Calculated properties

With harmonic transition-state theory on optB88-vdW//rev-vdW-DF2, we obtain for MoOI₂* → MoI₂* + O* on Mo(111) (remark: the same calculation in rev-vdW-DF2 missed its lab check on barriers) a log10 of the reverse rate coefficient in s⁻¹ per surface site at 300 °C, for unit coverages of the reacting species of 7.8.